According to DFT-r2SCAN, orthorhombic NbCu2O4F (space group Cmc2_1, No. 36) has a site magnetic moment (max.) of 0.63 μB, a saturation magnetization of 0.00 T and a FM stabilisation energy against the most favourable competing order of -13 meV per magnetic atom.

According to r2SCAN+U, tetragonal Mn2NiO6 (space group P4_2/mnm, No. 136) has a site magnetic moment (max.) of 2.47 μB, a saturation magnetization of 0.00 T and a FM stabilisation energy against the most favourable competing order of -22 meV per magnetic atom.

Measurements on FeF3 (Fd-3m) find an ordered moment of 3.32 μB (pyrochlore, for Fe, neutron diffraction). Measurements on FeF3 (R-3c) find a saturation magnetisation of 0.004 T (300 K, weak net moment of antiferromagnet). According to r2SCAN+U, pyrochlore FeF3 has a site magnetic moment (max.) of 4.10 μB, a saturation magnetization of 0.00 T and a FM stabilisation energy against the most favourable competing order of -84 meV per magnetic atom.

At the DFT-r2SCAN level, SrPrEuNbO6 (space group P-1) (remark: 4f moments left out) shows a site magnetic moment (max.) of 6.61 μB, a saturation magnetization of 0.00 T and a FM stabilisation energy against the most favourable competing order of -2 meV per magnetic atom.